[r²SCAN] Sc3Ti13C8 (space group R-3m), dilute limit of O doping: C-site substitutional solution enthalpy of O = -8.01 eV, solution energy of O on the C site at saturation = -1.46 eV, volume change per O atom substituting for C = -4.9 Å3
[r²SCAN] BaSiC3 (space group P63/mmc), dilute O solute: C-site substitutional solution enthalpy of O = 2.34 eV, solution energy of O on the C site at saturation = 7.65 eV, volume change per O atom substituting for C = -0.7 Å3
[r²SCAN] Ta2Mo4C5 (space group P2/m), dilute limit of O doping: C-site substitutional solution enthalpy of O = -3.25 eV, solution energy of O on the C site at saturation = 0.62 eV, volume change per O atom substituting for C = 0.9 Å3
[r²SCAN] LuScC (space group R3), dilute limit of O doping: C-site substitutional solution enthalpy of O = -7.25 eV, solution energy of O on the C site at saturation = -0.40 eV, volume change per O atom substituting for C = -6.6 Å3
[r²SCAN] Nb4V3C6 (space group R3), dilute limit of O doping: C-site substitutional solution enthalpy of O = -2.19 eV, solution energy of O on the C site at saturation = 1.43 eV, volume change per O atom substituting for C = -0.3 Å3
[r²SCAN] Sc4Hf4C7 (space group P2/m), dilute limit of O doping: C-site substitutional solution enthalpy of O = -7.74 eV, solution energy of O on the C site at saturation = -0.89 eV, volume change per O atom substituting for C = -3.5 Å3
[r²SCAN] BaGeC2 (space group Cmcm), dilute limit of O doping: C-site substitutional solution enthalpy of O = 2.40 eV, solution energy of O on the C site at saturation = 6.76 eV, volume change per O atom substituting for C = -1.2 Å3
[r²SCAN] KIn3C2 (space group Immm), dilute limit of O doping: C-site substitutional solution enthalpy of O = 2.81 eV, solution energy of O on the C site at saturation = 6.26 eV, volume change per O atom substituting for C = 0.6 Å3
[r²SCAN] Tm6Ta5C11 (space group C2/m), dilute O solute: C-site substitutional solution enthalpy of O = -7.16 eV, solution energy of O on the C site at saturation = -0.33 eV, volume change per O atom substituting for C = 0.2 Å3
[r²SCAN] TiVC (space group I-42d), dilute limit of O doping: C-site substitutional solution enthalpy of O = -4.92 eV, solution energy of O on the C site at saturation = 0.64 eV, volume change per O atom substituting for C = -2.2 Å3
[r²SCAN] ScZrC (space group R3), dilute O solute: C-site substitutional solution enthalpy of O = -5.99 eV, solution energy of O on the C site at saturation = 0.86 eV, volume change per O atom substituting for C = -4.2 Å3
[r²SCAN] TaMo4C5 (space group P63/mmc), dilute O solute: C-site substitutional solution enthalpy of O = -2.51 eV, solution energy of O on the C site at saturation = 1.35 eV, volume change per O atom substituting for C = 0.0 Å3
[r²SCAN] TaMo2C3 (space group P-62m), dilute limit of O doping: C-site substitutional solution enthalpy of O = -4.03 eV, solution energy of O on the C site at saturation = -0.18 eV, volume change per O atom substituting for C = -0.5 Å3
[r²SCAN] Sc4Ta2C5 (space group P2/m), dilute limit of O doping: C-site substitutional solution enthalpy of O = -7.48 eV, solution energy of O on the C site at saturation = -0.63 eV, volume change per O atom substituting for C = -3.5 Å3
[r²SCAN] YScC (space group F-43m), dilute limit of O doping: C-site substitutional solution enthalpy of O = -6.12 eV, solution energy of O on the C site at saturation = 0.73 eV, volume change per O atom substituting for C = -8.9 Å3
[r²SCAN] Sc3Hf2TiC4 (space group C2/m), dilute O solute: C-site substitutional solution enthalpy of O = -6.36 eV, solution energy of O on the C site at saturation = 0.49 eV, volume change per O atom substituting for C = -3.4 Å3